Simulation summary

crystal & space group & system & method & remark & result & measured \\
\hline
InAg2BS4 & I-4, tetragonal & +3% biaxial strain in the (001) plane & QSGW & - & computed Eg (direct) 2.835 eV & - \\
Ta3ZrC4 & Pm-3m, cubic & - & optB88-vdW & - & cell volume per atom 11.6 A^3/atom & - \\
2Ha-TaSe2 & - & -1.6% uniaxial strain along [1-100] & rev-vdW-DF2 & - & computed energy band gap 0.00 eV & unstrained TaSe2 (2H, P63/mmc): band gap = 0 eV (a metal, no gap) \\
Al2GaIn2Sb5 & Imm2, orthorhombic & - & DFT (PBEsol) & - & isotropic shear modulus μ (Hill approximation) 25.56 GPa; Young's modulus E in the Hill approximation 65.25 GPa; Poisson's ratio νH in the Hill approximation 0.276; empirically estimated Vickers hardness 3.860 GPa; polycrystalline longitudinal sound velocity 4.013 km s⁻¹ & - \\
PbSr6O8 & Fm-3m, cubic & - & DFT (r2SCAN) & without LO-TO splitting & highest phonon wavenumber at q = 0 (without LO–TO splitting) 455 cm^-1 & - \\
MnRu2Sb & Fm-3m & - & OFR2 & - & magnetic moment per atom 1.01 μB/atom & - \\
GaInBP3 & P3m1, trigonal & - & PET-OMat-S+D3(BJ) (machine-learned potential) & - & heat of formation -0.02 eV atom⁻¹ & - \\
ordered Ba0.25Ca0.75S & Cmmm, orthorhombic & +4.5% shear strain between [001] and [100] & hybrid DFT (HSE06) & - & computed Eg (direct) 3.196 eV & - \\
InZnTi4O2 & P-6m2, hexagonal & +2.4% biaxial strain in the (10-10) plane & HISS & - & N(E) within ~0.2 eV of EF 0.485 states/eV per atom; energy relative to the unstrained structure 15.64 meV/atom; mean in-plane stress σ∥ (positive = tensile) 7.394 GPa & - \\
ordered Sc2Te1.75S1.25 & C2, monoclinic & - & GW (G₀W₀@r2SCAN) & - & computed energy band gap 1.36 eV & - \\
Zn2Au3 & C2/m, monoclinic & - & optB88-vdW & - & N(E) within ~0.4 eV of EF 0.245 states/eV per atom & - \\
InScSb2S6 & R3m, rhombohedral & -1.5% biaxial strain in the (0001) plane & GW (G₀W₀@PBEsol) & - & computed energy band gap 1.04 eV & - \\